Formula	Theory	Remark	d_TS(ad–Co), shortest, lowest-barrier hop [Å]	Height above the topmost atom of the clean surface at the saddle point of the lowest-barrier hop [Å]	Bader charge at the saddle point for the most favorable hop [e]	Hirshfeld spin moment (absolute value) of the diffusing adatom at the top of the lowest hopping barrier [Bohr magnetons]
isolated Ru adatom on Co(0001) whose top layer contains Ga at a fraction of 1/4	RPBE	the added element's arrangement is assumed	2.24	1.43	-0.18	1.83